* Mn2Ni9V [P4/mmm]: DFT (r2SCAN) net spin moment 0.0 μ_B/atom
* Cu3MgO14V4 [P1]: DFT (r2SCAN) μ_0M_s 0.040 T